First-principles data

Calculations on a Zn atom (bonded to 6 O; to 5 O without the defect; 3.22 Å from the defect) at an O vacancy holding one H (charge +1; as H on metal; the missing O was bonded to 1 In, 1 Ga and 2 Zn; nearest metals Ga at 1.9 Å, Zn at 2.3 Å, Zn at 2.4 Å, In at 2.5 Å and Zn at 3.2 Å) in amorphous InGaZnO4 (a-InGaZnO4) with LAK on r²SCAN geometries (remark: such values missed their lab check; a learned potential made the glass) yield a zinc-67 quadrupolar coupling C_Q of -11.5 MHz.